DFT results

[LC-ωPBE-D3(BJ)/SMD//B3LYP-D4] aqueous silicon oxynitride etch step in which water breaks the Si-N bond of the model cluster Si(OSiH3)(NH2)2-NHSiH3 with the help of NH3, explicit solvation by 3 further H2O, 1 mol dm⁻³ etchant, by an associative mechanism (remark: this method missed its lab check; in ωB97M-V/SMD it lies below a neighboring minimum, so is no barrier from that side): ΔG‡(TS2, H transfer) measured from the separated reactants at 25 °C = 40.9 kJ mol⁻¹, Gibbs free energy of TS3 (H transfer) relative to the separated reactants at 25 °C = 36.5 kJ mol⁻¹, G(TS5) − G(separated reactants) for H transfer at 25 °C = 32.4 kJ mol⁻¹
[ωB97M-V/SMD//B3LYP-D4] the aqueous cleavage of the Ge-N bond of GeF3-NHGe(OH)3 (a cluster model of the oxidised surface of a nitride of Ge) by H2O2 (keeping its O-O bond), 3 further explicit waters, etchant at 1 mol/L, associative path (remark: this method missed its lab check; in ωB97M-V/SMD it lies below a neighboring minimum, so is no barrier from that side): ΔG‡(TS2, H transfer) measured from the separated reactants at 25 °C = -0.7 kJ mol⁻¹, G(TS5) − G(separated reactants) for H transfer at 25 °C = -45.3 kJ mol⁻¹